Within HSE06, Al_Si-Fᵢ in 4H-SiC (4H polytype, charge -1, spin 1/2, on the hexagonal site of Si, about C1 symmetry, nucleus: Si with 4 C at 1.83 to 1.89 Å, 1.83 Å from the atom with the most spin, mean of 2 alike) (remark: this charge is never the stable one; the isotropic part lacks core polarization) is found to have a ²⁹Si principal hyperfine coupling constant (smallest in magnitude) of 26.8 MHz, a middle principal silicon-29 HFC value by magnitude of 29.5 MHz and a largest-magnitude principal value of the ²⁹Si hyperfine tensor of 31.5 MHz. Within HSE06, interstitial Cl in diamond cubic Si [Fd-3m] (charge 0, spin 1/2, about C2 symmetry, nucleus: Si with 4 Si at 2.34 to 2.36 Å, 5.43 Å from the atom with the most spin, mean of 2 alike) (remark: the cell is far too small for this state; sensitive to the k-mesh; the isotropic part lacks core polarization) is found to have a ²⁹Si principal hyperfine coupling constant (smallest in magnitude) of -19.0 MHz, a middle principal silicon-29 HFC value by magnitude of -19.3 MHz and a largest-magnitude principal value of the ²⁹Si hyperfine tensor of -21.6 MHz.